Q: What does DFT (PBEsol) give for Pb3SnS4 (space group P4/mmm)?
A: The volume is 25.2 Å³/atom.

Task: estimate the PET-OMat-S (machine-learned potential) result for orthorhombic ZrNbTi2Si4 (space group Pmmm, orthorhombic) (remark: without LO-TO splitting).
Answer: highest zone-center phonon 385 cm-1

Task: estimate the MACE-MPA-0 (machine-learned potential) result for LiScS2 (space group P3m1) (on the lattice of LiAlS2) (remark: without LO-TO splitting).
Answer: highest zone-center phonon 450 cm-1

Task: estimate the MACE-MPA-0 (machine-learned potential) result for orthorhombic K2OsCl3Br3 (space group Fmm2, orthorhombic) (remark: without LO-TO splitting).
Answer: highest zone-center phonon 299 cm-1

Task: estimate the DFT (PBEsol) result for PbSb2O6-type calcium metaantimonate (+2.25% strain along [1-100], no Poisson relaxation).
Answer: energy relative to the unstrained cell 4.743 meV/atom and uniaxial stress, positive in tension 5.356 GPa

Task: estimate the LDA (VWN)+U result for cubic Y2Mn2O7 (space group Fd-3m, cubic) (FM spin arrangement).
Answer: largest spin moment on one atom 2.917 μB

As measured, V2N (P-31m) has a formation enthalpy of -264.5 kJ/mol (298 K).
Task: estimate the DFT (PBE) result for β-divanadium nitride.
Answer: formation energy -1.14 eV/atom

Measurements on NaNbO3 (Pm-3m) find a = 3.93 Å (phase I, cubic perovskite, approximate value). Measurements on NaNbO3 (orthorhombic, Pbcm) find a density of 4.55 g/cm³.
Q: What does r2SCAN meta-GGA give for NaNbO3 (space group Pm-3m)?
A: The lattice constant a is 3.947 Å, the density is 4.427 g/cm³ and the mean distance to the nearest neighbour is 2.137 Å.